Simulation summary

| compound | case | theory | remark | avg. reaction energy, zero to current coverage [eV] |
|---|---|---|---|---|
| hydroxylated rutile SnO2(110), with 4.7 terminal OH and 4.7 bridging OH per nm², after replacing 2.3 OH per nm² by Cl | reaction OH(surface) + 1/2 Cl2(g) → Cl(surface) + 1/2 O2(g) + 1/2 H2(g), 1.29 nm² cell | r²SCAN+rVV10 | not checked against measurements; sensitive to the slab's thickness | 1.17 |
| initially bare cubic TaN(100), after replacing 2.6 N per nm² by O | reaction N(surface) + 1/2 O2(g) → O(surface) + 1/2 N2(g), lateral cell area of 0.77 nm² | RPBE//r²SCAN+rVV10 | not checked against measurements; a rebuilt layer, which a real surface needn't reach; r2SCAN+rVV10's magnetism here may be an artefact; the starting surface has a lower form | -3.24 |